DFT results

With DFT-HSE06, we obtain for V_O with 2 added H near the a-Hf₀.₅Zr₀.₅O₂/a-SiO₂ interface (in the amorphous Hf₀.₅Zr₀.₅O₂, 1.2 Å away from interface 1) (remark: one site in one model; the passivant doesn't stay bonded at the defect; a nearby site is lower; a lower state of another sort isn't counted; its depth differs with its charge; this method missed its lab check) a trap energy ET − EV for the +4/+2 transition, with respect to the a-Hf₀.₅Zr₀.₅O₂ valence band of 2.59 eV.